Calculations on Mg(C)-O(C) in cubic diamond (carbon) (charge state 0, C1 symmetry, close to Cs) with RPBE at r2SCAN's lattice (remark: the ground state's spin is unsure) yield an interatomic distance d_O–C from the defect O, averaged over 2 adjacent C atoms of 1.432 Å.